{"formula": "CuCd2GaTe4", "sg": "I-4", "case": "light: lamp, lifetime: 1, gap: HSE06, bands: semilocal", "xc": "a photovoltaic cell's simulation (drift-diffusion, with HSE06's gap and AMSET on r2SCAN's bands)", "PCE under the lamp [%]": 7.72, "open-circuit voltage under lamp illumination [V]": 0.29, "short-circuit photocurrent normalised to incident optical power from the lamp [mA/W]": 451, "fill factor under lamp illumination [%]": 59}
{"formula": "Cd2OS", "sg": "Pna2_1", "case": "light: lamp, lifetime: 1, gap: HSE06, bands: semilocal, shift: 0.43", "xc": "a photovoltaic cell's simulation (drift-diffusion from r2SCAN+U and HSE06, with an input set by hand)", "remark": "with an input set by hand", "PCE under the lamp [%]": 16.0, "open-circuit voltage under lamp illumination [V]": 1.09, "short-circuit photocurrent normalised to incident optical power from the lamp [mA/W]": 185, "fill factor under lamp illumination [%]": 79}
{"formula": "Ba3In2O6", "sg": "I4/mmm", "case": "light: lamp, lifetime: 1, gap: HSE06, bands: semilocal, shift: 0.14", "xc": "a photovoltaic cell's simulation (drift-diffusion from r2SCAN and HSE06, with an input set by hand)", "remark": "with an input set by hand", "PCE under the lamp [%]": 0.38, "open-circuit voltage under lamp illumination [V]": 1.08, "short-circuit photocurrent normalised to incident optical power from the lamp [mA/W]": 4, "fill factor under lamp illumination [%]": 81}
{"formula": "CdBe2Se3", "sg": "Fdd2", "xc": "a photovoltaic cell's simulation (drift-diffusion, with HSE06's gap and AMSET on r2SCAN's bands)", "PCE under the lamp [%]": 0}
{"formula": "Mg2Cd2Te3Se", "sg": "Cm", "case": "light: lamp, lifetime: 1, gap: G0W0, bands: semilocal", "xc": "a photovoltaic cell's simulation (drift-diffusion, with G0W0's gap and AMSET on r2SCAN's bands)", "PCE under the lamp [%]": 8.7, "open-circuit voltage under lamp illumination [V]": 1.32, "short-circuit photocurrent normalised to incident optical power from the lamp [mA/W]": 80, "fill factor under lamp illumination [%]": 82}
{"formula": "BeGeP2", "sg": "I-42d", "xc": "a photovoltaic cell's simulation (drift-diffusion, with HSE06's gap and AMSET on r2SCAN's bands)", "PCE under the lamp [%]": 1.14, "fill factor under lamp illumination [%]": 67, "short-circuit photocurrent normalised to incident optical power from the lamp [mA/W]": 38, "open-circuit voltage under lamp illumination [V]": 0.45}